Calculated properties

NiMn₂SnO₆ (P1) by r2SCAN+U and HSE06 -> ε(0) 12.3
LiGaRh₄O₈ (F-43m) by r2SCAN -> ε(0) 10.0
Dy3NiGaS7 (P63) by r2SCAN and HSE06 -> ε(0) 14.9
AgIn₂SbO₆ (R3) by r2SCAN -> ε(0) 11.5
Ca₂Ru₂O₇ (Ima2) by r2SCAN and HSE06 -> ε(0) 36.6
BaB₂Se₄ (Cccm) by r2SCAN and r2SCAN+rVV10 -> ε(0) 8.3
CsMgBr₃ (P6₃/mmc) by r2SCAN and r2SCAN+rVV10 -> ε(0) 6.8
In2AlSb3 (I-4m2) by r2SCAN and r2SCAN+rVV10 -> ε(0) 14.6